Calculated properties

Q: What does Stillinger-Weber (force field) give for Cd3S2Se (P3m1, No. 156) (under uniaxial strain of +2% in the [0001] direction)?
A: The volume is 26.1 Å³/atom.